DFT results

Within PBEsol, YSc2InC (space group P4/mmm) (remark: without LO-TO splitting) is found to have a top optical phonon of 449 cm-1.
Within PBEsol, La6Zn4CdSi (space group Cmmm) (remark: without LO-TO splitting) is found to have a top optical phonon of 234 cm-1.
PbZrP2O8 (space group C2/m) was studied in SevenNet-0 (machine-learned potential) (remark: without LO-TO splitting), where its top optical phonon equals 1116 cm-1.
Co4Cu3Al (space group Cm) was studied in MACE-MPA-0 (machine-learned potential) (remark: without LO-TO splitting), where its top optical phonon equals 316 cm-1.
PbNbNO2 (space group P4/mmm) was studied in CHGNet 0.3.0 (machine-learned potential) (remark: without LO-TO splitting), where its top optical phonon equals 457 cm-1.
Within PBEsol, CaYSe2 (space group R-3m) (remark: without LO-TO splitting) is found to have a top optical phonon of 218 cm-1.
Cu2GaScO4 (space group P-3m1) was studied in SevenNet-l3i5 (machine-learned potential) (remark: without LO-TO splitting), where its top optical phonon equals 730 cm-1.
Au4Ag2In3 (space group C2/m) was studied in PBEsol (remark: without LO-TO splitting), where its top optical phonon equals 168 cm-1.
Within PBEsol, LiMgNiPb (space group F-43m) (remark: without LO-TO splitting) is found to have a top optical phonon of 358 cm-1.
SbSc3S4Te2 (space group Cm) was studied in PET-MAD-S 1.6 (machine-learned potential) (remark: without LO-TO splitting), where its top optical phonon equals 371 cm-1.
Within PBEsol, Mn8O (space group Fm-3m) (remark: doubtful; without LO-TO splitting) is found to have a top optical phonon of 550 cm-1.
Tl2PbMo2O8 (space group R-3m) was studied in MACE-MPA-0 (machine-learned potential) (remark: without LO-TO splitting), where its top optical phonon equals 855 cm-1.
Ni6Ga2In (space group C2/m) was studied in PET-OMat-S (machine-learned potential) (remark: without LO-TO splitting), where its top optical phonon equals 251 cm-1.
MnRhCoSi (space group F-43m) was studied in MACE-MPA-0 (machine-learned potential) (remark: without LO-TO splitting), where its top optical phonon equals 291 cm-1.
AuSb2 (space group Fm-3m) was studied in r2SCAN+D4 (remark: without LO-TO splitting), where its top optical phonon equals 99 cm-1.
Within SevenNet-l3i5 (machine-learned potential), NaScS2 (space group P63/mmc) (remark: without LO-TO splitting) is found to have a top optical phonon of 380 cm-1.
RuCu6Pd2 (space group Immm) was studied in PET-OMat-S (machine-learned potential) (remark: without LO-TO splitting), where its top optical phonon equals 231 cm-1.
Within r2SCAN, In3AlAs2Sb2 (space group Pmm2) (remark: without LO-TO splitting) is found to have a top optical phonon of 325 cm-1.
Within SevenNet-0 (machine-learned potential), La3Zn2Cd4 (space group C2/m) (remark: without LO-TO splitting) is found to have a top optical phonon of 120 cm-1.
C24H12 (space group P21/c) was studied in PET-OMAD-S+D3(BJ) (machine-learned potential) (remark: without LO-TO splitting), where its top optical phonon equals 3096 cm-1.
Within MACE-MPA-0 (machine-learned potential), In2Al5P5As2 (space group R3m) (remark: without LO-TO splitting) is found to have a top optical phonon of 424 cm-1.
Within PBEsol, WRuCu (space group I4mm) (remark: without LO-TO splitting) is found to have a top optical phonon of 238 cm-1.
PdNi2AsTe (space group P21/m) was studied in SevenNet-0 (machine-learned potential) (remark: without LO-TO splitting), where its top optical phonon equals 245 cm-1.
Ta3NiO8 (space group Cm) was studied in MACE-MPA-0 (machine-learned potential) (remark: without LO-TO splitting), where its top optical phonon equals 914 cm-1.